First-principles data

formula	symmetry	system	functional	remark	result	expt.
Nb2S2TeSe	R3m	+1.5% biaxial strain in the (0001) plane, other dimensions held	PBE+D3(BJ)	-	average DOS within approximately ±0.4 eV of the Fermi level 0.738 states/eV per atom; average in-plane normal stress (+ tensile, − compressive) 3.069 GPa	-
NbZr$_{2}$HfO$_{8}$	P-4m2	ε_[100] = +1%, uniaxial	DFT-PBEsol	doubtful	average DOS within approximately ±0.4 eV of the Fermi level 0.252 states/eV per atom	-
Ti4V3N7	C2/m	+1% uniaxial strain along [100]	DFT (LDA)	-	average DOS within approximately ±0.4 eV of the Fermi level 0.500 states/eV per atom; strain energy E$_{s}$ 1.272 meV per atom; uniaxial stress (tension positive) 4.228 GPa	-
Te	Cmmm	-	DFT (LDA)	-	average DOS within approximately ±0.4 eV of the Fermi level 0.572 states/eV per atom; energy per atom referenced to the P3121 structure 15.32 meV per atom	-
B2 MnPd	-	biaxially strained by -1.5% in the (110) plane	DFT (LDA)	-	average DOS within approximately ±0.4 eV of the Fermi level 0.621 states/eV per atom; maximum spin magnetic moment on a single atom 3.710 μB; strain energy E$_{s}$ 5.478 meV per atom; average in-plane normal stress (+ tensile, − compressive) -4.614 GPa	unstrained MnPd (P4/mmm): ordered moment = 4.4 μB (for Mn, neutron diffraction)
RuCo2NiSi8	Cm	at 12 GPa	DFT (LDA)	-	average DOS within approximately ±0.4 eV of the Fermi level 0.323 states/eV per atom	-
Sr3Ru2O5Br2	I4/mmm	-	DFT-r2SCAN	-	average DOS within approximately ±0.4 eV of the Fermi level 0.561 states/eV per atom	-
ordered Hf$_{0.5}$Zr$_{0.5}$As$_{2}$	Pmn2$_{1}$	biaxially strained by -1.5% in the (100) plane	DFT (LDA)	-	average DOS within approximately ±0.4 eV of the Fermi level 0.173 states/eV per atom; strain energy E$_{s}$ 6.730 meV per atom; average in-plane normal stress (+ tensile, − compressive) -3.837 GPa	-
Nb$_{3}$HfO$_{8}$	C2/m	-	DFT-PBE	-	average DOS within approximately ±0.4 eV of the Fermi level 0.528 states/eV per atom	-
W$_{3}$HfC$_{2}$	P6$_{3}$/mmc	biaxially strained by -2% in the (0001) plane	LAK	-	average DOS within approximately ±0.4 eV of the Fermi level 0.624 states/eV per atom	-
ordered PdNi$_{3}$Ge$_{3.5}$Si$_{0.5}$	Pm	biaxially strained by +0.5% in the (001) plane	AM05	-	average DOS within approximately ±0.4 eV of the Fermi level 0.312 states/eV per atom	-
W2TiRuO8	P2/m	-	DFT (LDA)	-	average DOS within approximately ±0.4 eV of the Fermi level 0.458 states/eV per atom	-